## BaCu2GeSe4 in I222
r²SCAN+rVV10 results
electrons per atom (filled shells, Ba 5p): 6.0
band centre from the valence band top (filled shells, Ba 5p): -13.58 eV
electrons per atom (filled shells, Cu 3d): 9.8
band centre from the valence band top (filled shells, Cu 3d): -2.20 eV
electrons per atom (filled shells, Ge 4s): 1.3
band centre from the valence band top (filled shells, Ge 4s): -10.51 eV

## LaIrO₄ in P2₁/c
DFT (r2SCAN) results
electrons per atom (filled shells, La 5d): 1.1
band centre from the Fermi level (filled shells, La 5d): -3.87 eV
electrons per atom (filled shells, La 4f): 0.2
band centre from the Fermi level (filled shells, La 4f): -2.76 eV
electrons per atom (filled shells, Ir 5d): 6.4
band centre from the Fermi level (filled shells, Ir 5d): -4.39 eV

## AgCd2GaTe4 in I-42m
r²SCAN+rVV10 results
electrons per atom (filled shells, Ga 4p): 1.9
electrons per atom (filled shells, Te 5s): 1.8
band centre from the valence band top (filled shells, Te 5s): -11.12 eV
electrons per atom (filled shells, Te 5p): 4.7
band centre from the valence band top (filled shells, Te 5p): -2.40 eV

## Rb₄AgAuSb₂ in C2/m
r²SCAN+rVV10 results
electrons per atom (filled shells, Rb 4p): 6.0
band centre from the valence band top (filled shells, Rb 4p): -12.00 eV
electrons per atom (filled shells, Ag 4d): 9.9
band centre from the valence band top (filled shells, Ag 4d): -3.97 eV
electrons per atom (filled shells, Au 5d): 9.8
band centre from the valence band top (filled shells, Au 5d): -3.48 eV

## Ce₂ZrTiN₅ in Cmc2₁
DFT (r2SCAN) results
electrons per atom (filled shells, Ce 5d): 1.5
band centre from the Fermi level (filled shells, Ce 5d): -3.54 eV
electrons per atom (filled shells, Ce 4f): 1.0
band centre from the Fermi level (filled shells, Ce 4f): -1.33 eV
electrons per atom (filled shells, Zr 4d): 2.0
band centre from the Fermi level (filled shells, Zr 4d): -3.77 eV

## Cs₄Ag₃CuF₁₂ in Im3̄m
r²SCAN+U results
electrons per atom (filled shells, F 2p): 5.7
band centre from the Fermi level (filled shells, F 2p): -3.28 eV

## Ta₃V₂Ga₃ in P6₃/mcm
DFT (r2SCAN) results
electrons per atom (filled shells, Ga 4p): 2.5
band centre from the Fermi level (filled shells, Ga 4p): -3.06 eV

## La2Rh3PdSi4 in P-4m2
DFT (r2SCAN) results
electrons per atom (filled shells, La 5d): 2.2
band centre from the Fermi level (filled shells, La 5d): -2.75 eV
electrons per atom (filled shells, La 4f): 0.2
band centre from the Fermi level (filled shells, La 4f): -2.02 eV
electrons per atom (filled shells, Rh 4d): 8.4
band centre from the Fermi level (filled shells, Rh 4d): -2.95 eV